DFT results

The (100) surface of Ta4W (I4/m) (10.9 Å film) was studied in DFT-LDA, where its density of states N(E) averaged over approximately E_F ± 0.2 eV equals 1.044 states/eV per atom.